Computed values

- ScRhGa (Pnma): DFT (r2SCAN) EFG tensor eigenvalue V$_{zz}$ for Ga 6.74 ×10²¹ V/m², gallium electric field gradient (EFG) asymmetry parameter 0.28, absolute value of the nuclear quadrupole coupling constant of gallium 27.8 MHz, highest NQR transition frequency for Ga 14.1 MHz
- Y12Co6Pb (Im-3): DFT (r2SCAN) EFG tensor eigenvalue V$_{zz}$ for Pb 0.00 ×10²¹ V/m²
- Ti6FeIr (I4/mmm): DFT (r2SCAN) EFG tensor eigenvalue V$_{zz}$ for Fe -2.80 ×10²¹ V/m², iron electric field gradient (EFG) asymmetry parameter 0.00
- orthorhombic Sm$_3$SbO$_7$ (Cmcm, no. 63): DFT (r2SCAN) EFG tensor eigenvalue V$_{zz}$ for Sb 14.0 ×10²¹ V/m², antimony electric field gradient (EFG) asymmetry parameter 0.31, absolute value of the nuclear quadrupole coupling constant of antimony 184 MHz, highest NQR transition frequency for Sb 54.3 MHz